- CuGa6Sb7Te8Cl24 (space group P-1): r2SCAN+rVV10 shifted to the HSE06 gap refractive index at long wavelengths 2.35, electronic permittivity 5.51, refractive index at 589 nm 2.63, birefringence at long wavelengths 0.069, birefringence at 589 nm 0.334, onset of direct absorption at 1 per μm 2.02 eV